{"compound": "HfSSe", "space_group": "P3m1, trigonal", "method": "r²SCAN+rVV10", "remark": "without LO-TO splitting", "top zone-centre optical mode [cm-1]": 306}